Simulation summary

Task: estimate the r²SCAN+rVV10 result for the (010) surface of Ba7B4S13 in C2/c, #15 (S-terminated, with 2 S beneath).
Answer: displacement of surface sulfur atoms away from the middle of the slab -0.04 angstrom

Task: estimate the r²SCAN+rVV10 with HSE06 band edges result for a zirconium antisite on the tin site in ZrSnS3 in Pnma, #62 (growth conditions most conducive to defect formation) (remark: further charges may be stable).
Answer: E_form (E_F at midgap) 1.11 eV

Q: What does DFT-HSE06 give for arsenic at a substitutional site in diamond (C) (remark: shallow levels aren't counted)?
A: The highest stable charge state q_max is 1 e and the lowest stable charge state q_min is 0 e.

Task: estimate the r²SCAN with HSE06 band edges result for hydrogen at an interstitial site in ErMoO4Cl in C2/m, #12.
Answer: ZPL for capture of a valence-band hole (initial charge state 0) 2.62 eV, reorganization energy for hole capture by the q = 0 defect 1.23 eV, mean energy of the phonons coupled to hole capture by a centre of charge 0 74 meV, lower bound on the electron–phonon coupling strength (Huang–Rhys S) for hole capture at defect charge 0 16.6, classical energy barrier for hole capture by multiphonon emission at charge 0 0.39 eV and vertical emission energy for radiative hole capture by the 0 state 1.39 eV

Q: What does DFT-HSE06 give for the (01-12) surface of MgRhF6 in R-3 (ending in half a plane of F over 2 F and MgRh, from the bulk band edges)?
A: The E_vac − E_CBM is 8.09 eV.

Q: What does r²SCAN+rVV10 with HSE06 band edges give for a calcium antisite on the lithium site in LiCaYBr6 in P-31c, #163 (growth conditions most conducive to defect formation) (remark: further charges may be stable)?
A: The E_form (E_F at midgap) is -0.91 eV.

Task: estimate the DFT-r2SCAN result for the (100) surface of half-Heusler ScNiBi in F-43m, #216 (terminated by half a plane of Ni, with ScBi beneath).
Answer: direction-averaged surface stress (tensile positive) 0.4 N/m

Q: What does DFT-r2SCAN give for the (100) surface of Sc6Pd5Ge in Immm (ending in Sc6Pd5Ge over Sc6Pd5Ge)?
A: The direction-averaged surface stress (tensile positive) is 1.7 N/m.

Q: What does DFT-r2SCAN give for the (10-10) surface of MgGa2 in P63/mmc (ending in Mg over Ga)?
A: The E_vac − E_F is 3.49 eV.

Q: What does DFT-r2SCAN give for the (011) surface of Zr6O11 in Pmm2, #25 (O-terminated, with 2 Zr beneath, from the bulk band edges)?
A: The E_vac − E_CBM is 2.84 eV.

Q: What does r²SCAN with HSE06 band edges give for zinc at the copper position in Cu3PS4 in Pmn21, #31 (2a site at x = 0, y = 0.15, z = 0, growth conditions giving the lowest defect formation energy)?
A: The ΔE_f(q = +1) with the Fermi energy at the VBM is 0.02 eV, the ΔE_f(q = 0) with the Fermi energy at the VBM is 1.71 eV and the ΔE_f(q = -1) with the Fermi energy at the VBM is 3.53 eV.

Task: estimate the DFT-r2SCAN result for a dilute solid solution of aluminum in B1 NbC (remark: it replaces Nb; with a chemical potential of -1.29 eV for the replaced atom).
Answer: ΔH_sol (elemental solute reference) 0.45 eV

Q: What does DFT-HSE06 give for the (100) surface of cubic double perovskite Sr2AlSbO6 (Sr2O2-terminated, with AlSbO4 beneath, from the bulk band edges)?
A: The E_vac − E_CBM is 0.71 eV.

Q: What does DFT-HSE06 give for the (111) surface of B1 PbSe (terminated by half a plane of Pb, with Se beneath, from the bulk band edges)?
A: The VBM depth below vacuum is 4.05 eV.

Task: estimate the DFT-r2SCAN result for a self-trapped electron in Y3InO6 in R-3.
Answer: trapping energy 0.18 eV, trap level below the conduction band edge 1.53 eV and lattice deformation energy 1.35 eV

Q: What does DFT-r2SCAN give for the (110) surface of HfTeO5 in C2/c, #15 (O-terminated, with O and 2 Te beneath and, on the other side, O-terminated, with O, O and Hf beneath)?
A: The surface energy γ̄ (mean of top and bottom surfaces) is 1.32 J/m^2, the occupied surface-state level above the bulk VBM is 0.86 eV and the isotropic part of the mean tensile surface stress is 0.9 N/m.

Q: What does r²SCAN+rVV10 give for the (010) surface of LiGaBr4 in P21/c, #14 (terminated by 2 Br (out of GaBr3), with GaBr (out of GaBr3), Br, Li, Li, Br and GaBr3 beneath, from the bulk band edges)?
A: The VBM depth below vacuum is 7.56 eV.

Q: What does r²SCAN with HSE06 band edges give for As on P's site in InSiP3 in Pnma (site 4c at 0.13 0.25 0.1, in the growth that favours it most)?
A: The E_form (E_F at midgap) is 0.18 eV.

Q: What does DD-RSH-CAM give for chlorine at the oxygen position in BaSi4O9 in P321, #150 (6g site at (0.11, 0.79, 0.33)) (remark: further charges may be stable)?
A: The (+1/−1) thermodynamic transition level above the valence band edge is 7.02 eV and the (+1/−1) thermodynamic transition level below the conduction band edge is 1.68 eV.

Q: What does r²SCAN with HSE06 band edges give for chlorine at the oxygen position in MgSn2O3 in Pnma, #62 (Wyckoff 4c, x = 0.04, y = 0.25, z = 0.27, in the chemical potential limit that most favors the defect) (remark: further charges may be stable)?
A: The ΔE_f(q = +1) with the Fermi energy at the VBM is 0.47 eV.

Task: estimate the r²SCAN+rVV10 result for CoMnTe in Cmcm, #63.
Answer: magnetic moment per atom 0.00 μB/atom

Task: estimate the DFT-r2SCAN result for BaMn3O6 in C2/m.
Answer: saturation magnetization 0.39 T and electron spin polarisation at ε_F 34 %

Q: What does r²SCAN+rVV10 with HSE06 band edges give for V on Mg's site in Mg2In2Se5 in P-3m1?
A: The emission FWHM at room temperature for hole capture in charge state 0 is 0.31 eV.

Task: estimate the r²SCAN with HSE06 band edges result for indium at the cadmium position in brannerite-type CdV2O6 in C2/m, #12 (remark: further charges may be stable).
Answer: (+1/0) thermodynamic transition level above the valence band edge 2.92 eV and (+1/0) thermodynamic transition level below the conduction band edge 0.77 eV